Simulation summary

According to r²SCAN, rhombohedral TaRu3Ba4O12 in R-3m has a formation energy relative to the convex hull of 0.0 meV/atom, a cohesive energy per atom of 5.87 eV/atom, a mass density of 7.38 g/cm3 and a formation enthalpy with spin-orbit coupling of -2.417 eV/atom.